DFT results

When SiHI2(a) → SiI2(a) + H(a) on the Si-terminated (111) face of CoSi2 is calculated with rev-vdW-DF2, the Si-H bond length in the transition state (breaking bond) is 2.29 Å, the ν_imag of the transition state (magnitude, slab frozen) is 108 cm-1, the net Bader charge on the adsorbate in the activated complex is -0.43 e and the ZPE difference between transition state and initial state is -0.05 eV.

We ran rev-vdW-DF2 on SiH2OC(CH3)(CHC(CH3)(O))(a) → SiHOC(CH3)(CHC(CH3)(O))(a) + H(a) on molybdenum(111) and found that its Si-H bond length in the transition state (breaking bond) is 1.82 Å, its ν_imag of the transition state (magnitude, slab frozen) is 537 cm-1, its net Bader charge on the adsorbate in the activated complex is -1.73 e and its ZPE difference between transition state and initial state is -0.06 eV.

When the MoSi2(110) surface step SiHF(a) → SiF(a) + H(a) (tetragonal phase, Mo/Si-terminated) is calculated with rev-vdW-DF2, the Si-H bond length in the transition state (breaking bond) is 3.10 Å, the ν_imag of the transition state (magnitude, slab frozen) is 428 cm-1, the net Bader charge on the adsorbate in the activated complex is -0.90 e and the ZPE difference between transition state and initial state is -0.03 eV.

We ran rev-vdW-DF2 on the reaction SiH2Cl* → SiHCl* + H* on Si-terminated TaSi2(10-12) (remark: further bonds break past the saddle) and found that its Si-H bond length in the transition state (breaking bond) is 2.04 Å, its ν_imag of the transition state (magnitude, slab frozen) is 391 cm-1, its net Bader charge on the adsorbate in the activated complex is -0.75 e and its ZPE difference between transition state and initial state is -0.07 eV.

When the reaction Si3H8* → SiH3SiHSiH3* + H* on Ru/Si-terminated CsCl-type RuSi(110) is calculated with rev-vdW-DF2 (remark: the surface itself rearranges; it probably has a faster way to split), the Si-H bond length in the transition state (breaking bond) is 2.23 Å, the ν_imag of the transition state (magnitude, slab frozen) is 121 cm-1, the net Bader charge on the adsorbate in the activated complex is 0.18 e and the ZPE difference between transition state and initial state is -0.04 eV.

When the reaction Si2H6* → SiH3SiH2* + H* on Si-terminated Mo3Si(110) is calculated with rev-vdW-DF2 (remark: the barrier may be too low, as DFT didn't follow the whole path), the Si-H bond length in the transition state (breaking bond) is 2.34 Å, the ν_imag of the transition state (magnitude, slab frozen) is 423 cm-1, the net Bader charge on the adsorbate in the activated complex is -0.49 e and the ZPE difference between transition state and initial state is -0.08 eV.

We ran rev-vdW-DF2 on Si2H6_ads + Cl_ads → SiH3SiH2_ads + HCl_ads over MnP-type RhSi(011) with Si termination (cell axes b < a < c) (remark: further bonds break past the saddle) and found that its Si-H bond length in the transition state (breaking bond) is 2.20 Å, its transition-state H–Cl distance for the bond being formed is 1.49 Å, its ν_imag of the transition state (magnitude, slab frozen) is 417 cm-1, its net Bader charge on the adsorbate in the activated complex is -0.21 e and its ZPE difference between transition state and initial state is -0.09 eV.

We ran rev-vdW-DF2 on the reaction SiH3N(CH3)2* → SiH2N(CH3)2* + H* on Ni/Si-terminated NiSi(111) precovered with 1.7 CH2CHCH2 per nm² (1.16 nm² cell) and found that its Si-H bond length in the transition state (breaking bond) is 2.36 Å, its ν_imag of the transition state (magnitude, slab frozen) is 271 cm-1, its net Bader charge on the adsorbate in the activated complex is -0.28 e and its ZPE difference between transition state and initial state is -0.05 eV.